InGaZnO4 (amorphous, low density, 4.75 g/cm³), In atom (neighbours O at 2.09, 2.17, 2.19, 2.34, 2.36 and 2.40 Å; nearest metal Ga at 3.00 Å; 5.04 Å from the defect) at an O vacancy holding one H (charge 0; as H on metal; the missing O was bonded to 2 In and 1 Zn; nearest metals In at 2.1 Å, Zn at 2.2 Å, In at 2.4 Å, Ga at 3.1 Å and Ga at 3.8 Å) / r²SCAN (remark: not checked against measurements; a learned potential made the glass; it may ionize in a larger cell; this method's Ga and In couplings were 30 to 70% too small in two measured radicals; the isotropic part lacks core polarization; this form is never the stable one in HSE06) / ¹¹⁵In hyperfine tensor average (Axx + Ayy + Azz)/3 389 MHz / ¹¹⁵In A-tensor principal value (smallest by absolute value) 382 MHz / ¹¹⁵In hyperfine coupling tensor principal component (intermediate in magnitude) 383 MHz / strongest principal hyperfine coupling to the indium-115 nucleus 402 MHz